formula, symmetry, case, theory, calculated bandgap energy [eV], measured
Zr2Al, I4/mcm, on the lattice of Zr2Si, hybrid DFT (HSE06), 0.00, "unstrained Zr2Al (phase not stated): band gap 0 eV (metallic, no gap)"